First-principles data

Hf₂AlO (space group P6₃/mmc, #194) by HSE → calculated band gap 0.0 eV
VRh₈ (space group I4/mmm, #139) by GFN1-xTB (tight binding) → elastic constant C44 122.9 GPa, Poisson's ratio (Hill average) 0.265, longitudinal speed of sound in a polycrystal 5.255 km/s, transverse speed of sound in a polycrystal 2.971 km/s, elastic Debye temperature 413.9 K
RuPtPdCu (space group F-43m) by DFT-LDA (remark: doubtful: it includes the strain energy of another functional's geometry) → formation energy 0.3 eV per atom
WMoS₂Te₂ (space group R3m, #160) by r2SCAN+D3(BJ) → formation energy -0.5 eV per atom